Computed values

With HSE06 on r²SCAN+rVV10 geometries, we obtain for an unsupported (011) nanosheet comprising 8 cationic layers of orthorhombic Pca21-HfO2 (polar direction c, strained +1.5% along both in-plane directions, no surface passivation) (remark: this method missed its lab check; it may have no barrier to the lower form; only metastable; the k-mesh can miss a band edge) an ionisation energy (from the bulk band edge, polarization's positive face) of 6.06 eV and an ionisation energy (from the bulk band edge, polarization's negative face) of 7.89 eV.